First-principles data

Formula	Case	Method	Remark	⁶⁹Ga isotropic hyperfine coupling [MHz]	⁶⁹Ga anisotropic hyperfine parameter b (A∥ = a + 2b) [MHz]
gallium mononitride	Ga monovacancy, charge -1, spin 1, about Cs symmetry, nucleus: Ga with 4 N at 1.86 to 1.99 Å, 3.32 Å from the atom with the most spin, mean of 2 alike	PBEsol on HSE06 geometries	the isotropic part lacks core polarization	-10.5	-0.43